- Sn$_2$CdHgS$_4$ (P2/m): GGA-PBEsol (remark: doubtful: the cell and its end members may not have kept one structure) energy relative to the composition-weighted average of SnHgS$_2$ and SnCdS$_2$ in their P$\bar{3}$m1 forms 124.6 meV/atom